Calculations on atomic molybdenum on the Mo(321) surface precovered with chlorine at 7.2 atoms/nm² (surface cell area 1.11 nm²) with rev-vdW-DF2 (remark: this method missed its lab check on clean surfaces) yield a formation energy (against Mo(s)) of 0.54 eV and a change in adsorption energy from the clean surface (positive if weaker) of 0.01 eV.